DFT results

Formula & Space group & Case & Theory & Remark & Result \\
\hline
Br1 K3 Mo2 O7 & P6₃/mmc, hexagonal & - & DFT-r2SCAN & without LO-TO splitting & highest optical phonon frequency at Γ 975 cm⁻¹ \\
cubic Li₃Sb & - & - & DFT-r2SCAN & - & ε_s 21.8 \\
Al2 Ca3 Si2 & Immm, orthorhombic & - & DFT-r2SCAN & - & mean force-constant self-term for Ca 61 N/m; mean force-constant self-term for Al 125 N/m; mean force-constant self-term for Si 104 N/m \\
Sc1 Sn2 & I4₁/amd, tetragonal & - & PBEsol + spin-orbit coupling & - & bulk resistivity at room temperature 29.0 micro-ohm cm \\
Ba1 Ge1 N4 Y2 & Cmcm, orthorhombic & - & DFT-r2SCAN & - & rms vibrational amplitude of Ba in the a direction at 298 K 0.073 Å; root mean square displacement (RMSD) of Ba along the crystallographic b axis at 298 K 0.074 Å; rms thermal displacement of Ba atoms parallel to c at 298 K 0.099 Å; rms vibrational amplitude of Y in the a direction at 298 K 0.059 Å; root mean square displacement (RMSD) of Y along the crystallographic b axis at 298 K 0.062 Å; rms thermal displacement of Y atoms parallel to c at 298 K 0.063 Å \\
LBO (LiB₃O₅) & - & - & DFT-r2SCAN & - & rms vibrational amplitude of O in the a direction at 298 K 0.090 Å; root mean square displacement (RMSD) of O along the crystallographic b axis at 298 K 0.078 Å; rms thermal displacement of O atoms parallel to c at 298 K 0.091 Å \\
O4 Sc1 Ta1 & P2₁/c, monoclinic & at 300 K & DFT-r2SCAN & - & median mean free path Λ of thermal energy carriers 18 nm; median group speed of heat-conducting phonon modes 3.3 km/s; median τ of heat-carrying phonons 5.5 ps \\
sulvanite Cu₃NbS₄ & - & - & DFT-r2SCAN & - & gravimetric heat capacity at constant volume (298 K) 0.436 kJ/(kg K) \\